First-principles data

[r2SCAN] Ir5Ta3 in Cmmm: lattice constant a = 7.728 Å, b = 8.063 Å, cell parameter along the c axis = 3.965 Å
[r2SCAN] Ta3Si5C8 in P3m1, N incorporated on the C sublattice (site 3 of 8), 12.5% N doping: lattice constant a = 3.156 Å, cell parameter along the c axis = 21.56 Å, average distance from the dopant site to its 4 nearest neighbors = 1.943 Å, relative change in mean atomic volume = -1.478 %
[r2SCAN] indium niobate in P2/c, Mo incorporated on the Nb sublattice, 1 out of 4: lattice constant a = 4.862 Å, b = 5.797 Å, cell parameter along the c axis = 5.125 Å, average distance from the dopant site to its 6 nearest neighbors = 1.985 Å, relative change in mean atomic volume = -0.482 %
[HSE06] wurtzite-stannite copper zinc germanium sulfide, W incorporated on the Zn sublattice, 1 out of 4: lattice constant a = 7.430 Å, b = 6.662 Å, cell parameter along the c axis = 6.242 Å, average distance from the dopant site to its 4 nearest neighbors = 2.267 Å, relative change in mean atomic volume = 1.964 %
[PBEsol] Al7La6 in R-3m: lattice constant a = 5.793 Å, cell parameter along the c axis = 32.58 Å
[r2SCAN] SrLaAgSSe2 in Cmcm, I substituting for Se, 1 in 12: lattice constant a = 4.275 Å, b = 13.84 Å, cell parameter along the c axis = 10.87 Å, d_avg (doped site to nearest atom) = 2.919 Å, relative change in mean atomic volume = 1.077 %
[r2SCAN] Si3C2Ge in P1: lattice constant a = 3.277 Å, b = 5.895 Å, cell parameter along the c axis = 8.845 Å
[r2SCAN] B2 TiRu in Pm-3m, Al substituting for Ru, 1 in 16: lattice constant a = 3.072 Å, average distance from the dopant site to its 8 nearest neighbors = 2.705 Å, relative change in mean atomic volume = 0.525 %
[r2SCAN] RhY2Si2 in C2/m, Ag incorporated on the Rh sublattice, 1 out of 6: lattice constant a = 10.55 Å, b = 4.230 Å, cell parameter along the c axis = 10.11 Å, average distance from the dopant site to its 4 nearest neighbors = 2.624 Å, relative change in mean atomic volume = 0.805 %
[HSE06] aluminum nitride in P4_2/mnm: lattice constant a = 5.281 Å, cell parameter along the c axis = 3.097 Å, D_calc = 3.152 g cm⁻³, mean nearest-neighbour distance = 1.862 Å, minimum atomic pair distance r_min = 1.862 Å [measured: AlN (hexagonal, P63mc): density 3.25 g/cm³ (293 K)]
[r2SCAN] Ta4Sr3O12 in Im-3: lattice constant a = 7.986 Å
[r2SCAN] MnMg2Cl6, free-standing 2D crystal: lattice constant a = 3.655 Å, b = 19.00 Å, z_max − z_min of the atomic positions = 2.765 Å
[r2SCAN] Nb5Ba2O9 in P4/mmm, Sc incorporated on the Ba sublattice, 1 out of 4: lattice constant a = 4.183 Å, cell parameter along the c axis = 12.19 Å, average distance from the dopant site to its 12 nearest neighbors = 2.765 Å, relative change in mean atomic volume = -0.311 %
[r2SCAN] Sr2IrPt3Ga4 in C222, In substituting for Ga (site 3 of 3), 1 in 12: lattice constant a = 6.148 Å, b = 6.158 Å, cell parameter along the c axis = 10.44 Å, average distance from the dopant site to its 5 nearest neighbors = 2.677 Å, relative change in mean atomic volume = 1.679 %
[r2SCAN] yttrium fluoroselenide in P6_3/mmc, P incorporated on the Se sublattice, 1 out of 8: lattice constant a = 3.959 Å, cell parameter along the c axis = 8.075 Å, average distance from the dopant site to its 12 nearest neighbors = 3.050 Å, relative change in mean atomic volume = -0.136 %
[r2SCAN+rVV10] GeBi2Te4 in R-3m, Zr incorporated on the Bi sublattice, 1 out of 8: lattice constant a = 4.335 Å, cell parameter along the c axis = 41.70 Å, average distance from the dopant site to its 6 nearest neighbors = 2.947 Å, relative change in mean atomic volume = -0.627 %